[HSE06 with spin-orbit coupling] InGaAsP (R3m, #160): calculated bandgap = 0.59 eV
[r2SCAN meta-GGA] Ti5Se (C2/m): calculated bandgap = 0.00 eV
[r2SCAN meta-GGA] Hf3SiO8 (I-42m, #121): total magnetic moment per atom = 0.00 Bohr magnetons per atom
[HSEsol] orthorhombic LaYO3 (Pnma, #62): formation energy = -3.68 eV atom⁻¹
[HSE06 hybrid DFT] β-Li2SnO3: total magnetic moment per atom = 0.00 Bohr magnetons per atom
[r2SCAN meta-GGA] TiNb5C6 (C2/m, #12): formation energy = -0.71 eV atom⁻¹
[r2SCAN+rVV10] Tb2PbTe (I41/amd): K_0 = 62 GPa
[GW (G0W0@r2SCAN)] ScInTe3 (Cmc21, #36), start: r²SCAN: calculated bandgap = 1.63 eV
[r2SCAN+rVV10] zinc-blende GaBi: shear modulus μ = 24 GPa, modulus of elasticity in tension = 62 GPa
[r2SCAN meta-GGA] CsCl-type SrCd: shear modulus μ = 17 GPa, modulus of elasticity in tension = 41 GPa
[DFT (PBEsol)] Co2ZnSi (P4/mmm, #123): formation energy = -0.44 eV atom⁻¹
[HSE06, as a correction to r2SCAN+rVV10] BeO (P42/mnm), (100) surface, atoms: as cut: HSE06 ionization potential = 7.00 eV, HSE06 electron affinity = -2.13 eV [experiment: BeO (P63mc): electron affinity = 1.5 eV]